Formula	Functional	Compression modulus [GPa]
α-anhydrous magnesium chloride	r2SCAN+rVV10	24